Calculated properties

- Si0.5Ge0.5(100)-(2×1):H (1 H per dimer atom), reaction Ge-H* + Si3H8 → Ge-SiH3* + SiH3(SiH3), supercell area of 1.22 nm²: r2SCAN+rVV10 (remark: one random arrangement of the alloy) Ge-Si distance of the bond formed in the reaction, in the product geometry 2.37 angstrom